formula, case, functional, remark, result
Ru(0001) (clean surface), "ordered monolayer of the carboxylic acid C5H10O2 (R-COOH → RCOO* + ½ H2, R = butyl), areal density 3.97 nm⁻², 1-molecule supercell", BEEF-vdW on rev-vdW-DF2 geometries, not checked against measurements, grafting energy per molecule from the vapour onto the ungrafted surface (favourable when negative) -1.24 eV; bare-surface work function Φ_0 5.23 eV
Cu(111) (clean surface), "ordered monolayer of the alcohol C18H38O (R-OH → RO* + ½ H2, R = octadecyl), areal density 3.64 nm⁻², 1-molecule supercell", r²SCAN+rVV10 on rev-vdW-DF2 geometries, not checked against measurements, grafting energy per molecule from the vapour onto the ungrafted surface (favourable when negative) -1.88 eV; bare-surface work function Φ_0 4.95 eV
unmodified TiN (100) surface, "ordered monolayer of the amine C6H7N (R-NH2 → RNH2*, R = phenyl), areal density 3.2 nm⁻², 2-molecule supercell", rev-vdW-DF2, not checked against measurements, grafting energy per molecule from the vapour onto the ungrafted surface (favourable when negative) -1.19 eV; area-normalised energy of reaction between the uncoated substrate and the vapour (negative when exothermic) -3.8 eV/nm²; bare-surface work function Φ_0 3.18 eV
bare W(110), "ordered monolayer of the amine C12H27N (R-NH2 → RNH2*, R = dodecyl), 4.72 molecules per nm², 1 per cell", r²SCAN+rVV10 on rev-vdW-DF2 geometries, not checked against measurements, grafting energy per molecule from the vapour onto the ungrafted surface (favourable when negative) -2.12 eV; bare-surface work function Φ_0 5.02 eV
Co(0001) (clean surface), "ordered monolayer of the thiol C8H18S (R-SH → RS* + ½ H2, R = octyl), areal density 5.44 nm⁻², 2-molecule supercell", optB88-vdW on rev-vdW-DF2 geometries, not checked against measurements, grafting energy per molecule from the vapour onto the ungrafted surface (favourable when negative) -2.55 eV
Mo(110) (clean surface), "ordered monolayer of the carboxylic acid C3H6O2 (R-COOH → RCOO* + ½ H2, R = ethyl), areal density 4.77 nm⁻², 1-molecule supercell", rev-vdW-DF2, "not checked against measurements; a carboxylate has bent over, and binds through its carbon too", grafting energy per molecule from the vapour onto the ungrafted surface (favourable when negative) -2.39 eV; area-normalised energy of reaction between the uncoated substrate and the vapour (negative when exothermic) -11.4 eV/nm²
"α-Al₂O₃ (surface orientation (0001), no adsorbates)", "ordered monolayer of the amine C12H27N (R-NH2 → RNH2*, R = dodecyl), areal density 2.56 nm⁻², 1-molecule supercell", optB88-vdW on rev-vdW-DF2 geometries, not checked against measurements, grafting energy per molecule from the vapour onto the ungrafted surface (favourable when negative) -3.19 eV
adsorbate-free monoclinic HfO₂(1̄11) surface, "ordered monolayer of the thiol C11H25NS (R-SH → RS* + H*, R = 11-aminoundecyl, H* on a surface anion), areal density 4.58 nm⁻², 2-molecule supercell", r²SCAN+rVV10 on rev-vdW-DF2 geometries, "not checked against measurements; protons moved, so the layer isn't quite the equation's product", grafting energy per molecule from the vapour onto the ungrafted surface (favourable when negative) -2.32 eV
Si(111) with every atop Si site capped by one H atom, "ordered monolayer of the alkene C14H25F3 (Si-H* + R-CH=CH2 → Si-CH2CH2R*, R = 12,12,12-trifluorododecyl), areal density 3.13 nm⁻², 2-molecule supercell", rev-vdW-DF2, not checked against measurements, grafting energy per molecule from the vapour onto the ungrafted surface (favourable when negative) -2.31 eV; area-normalised energy of reaction between the uncoated substrate and the vapour (negative when exothermic) -7.2 eV/nm²
unmodified Cu₂O (111) surface, "ordered monolayer of the carboxylic acid C9H18O2 (R-COOH → RCOO* + H*, R = octyl, H* on a surface anion), areal density 3.23 nm⁻², 1-molecule supercell", optB88-vdW on rev-vdW-DF2 geometries, "not checked against measurements; a non-stoichiometric surface may be more stable; protons moved, so the layer isn't quite the equation's product; includes a rearrangement of the surface", grafting energy per molecule from the vapour onto the ungrafted surface (favourable when negative) -2.42 eV
α-quartz SiO2(0001) with 9.7 geminal silanols per nm², "ordered monolayer of the aminosilane C8H21NSi (O-H* + R-SiMe2(NMe2) → O-SiMe2R* + HNMe2, R = butyl), 2.44 molecules per nm², 2 per cell", r²SCAN+rVV10 on rev-vdW-DF2 geometries, not checked against measurements, grafting energy per molecule from the vapour onto the ungrafted surface (favourable when negative) -0.87 eV
adsorbate-free monoclinic WO₃(001) surface, "ordered monolayer of the sulfonic acid C12H26O3S (R-SO3H → RSO3* + H*, R = dodecyl, H* on a surface anion), areal density 3.69 nm⁻², 2-molecule supercell", BEEF-vdW on rev-vdW-DF2 geometries, "not checked against measurements; protons moved, so the layer isn't quite the equation's product", grafting energy per molecule from the vapour onto the ungrafted surface (favourable when negative) -1.50 eV
bare anatase TiO₂(101) slab, "ordered monolayer of the carboxylic acid C13H26O2 (R-COOH → RCOO* + H*, R = dodecyl, H* on a surface anion), areal density 2.58 nm⁻², 1-molecule supercell", r²SCAN+rVV10 on rev-vdW-DF2 geometries, not checked against measurements, grafting energy per molecule from the vapour onto the ungrafted surface (favourable when negative) -2.35 eV